DFT results

Within DFT (r2SCAN), C in bcc Mo at the Σ = 3 symmetric tilt boundary, GB plane (112), rotation axis [1-10] (1 solute atom per 0.73 nm²) (remark: this method missed its lab check) is found to have an E_seg,min (from a bulk Mo interstitial site, negative if bound) of -1.34 eV.